PBEsol run on Pt₃Au [C2/c, no. 15] finished: shortest distance between two atoms = 2.753 Å
PBE run on ZrTiGe₂(010) surface [Amm2, no. 38], t_film = 5.8 Å finished: computed band gap = 0.00 eV
SevenNet-l3i5 (machine-learned potential) run on HfNb₂TiO₈ [Cmm2, no. 35] finished: shear modulus (Hill average) = 73.85 GPa, Young's modulus (Hill average) = 197.6 GPa, Poisson's ratio (Hill average) = 0.338, longitudinal speed of sound in a polycrystal = 6.978 km/s, transverse speed of sound in a polycrystal = 3.451 km/s, elastic Debye temperature = 503.0 K
r²SCAN run on elemental silicon-II(001) surface, t_film = 6.6 Å finished: density of states within about 0.4 eV of the Fermi level = 0.375 states/eV per atom
PBE run on cotunnite-type calcium dihydride(100) surface, t_film = 8.9 Å finished: computed smallest direct gap = 3.445 eV
PBE run on TaGe2Sb [R3m] finished: density of states within about 0.2 eV of the Fermi level = 0.547 states/eV per atom, mean Fermi velocity = 3.902 10⁵ m/s
r²SCAN run on CoCuAl₂(110) surface [P4/mmm, no. 123], t_film = 8.2 Å finished: density of states within about 0.2 eV of the Fermi level = 0.348 states/eV per atom, spin polarisation near the Fermi level = 5.80 %, largest spin moment on one atom = 1.211 μB
PBE run on HfPdSi [Pnma], (001) surface, 7.6 Å film finished: surface energy = 2.30 J/m²
PBE run on BiSbIBr₅, nanosheet (remark: doubtful) finished: ionization potential = 6.80 eV
r²SCAN run on Fe2PtNi9 [P-3m1], (0001) surface, 12.4 Å film finished: net magnetic moment = 1.11 μB per atom
r²SCAN run on beta-lanthanum metal(001) surface, t_film = 7.7 Å finished: surface energy = 0.70 J/m²
PBEsol run on n = 2 Ruddlesden–Popper Sr₃Ti₂O₇, Ca replacing Sr (12-fold site), 1-in-12 replacement finished: substitution energy = 0.37 eV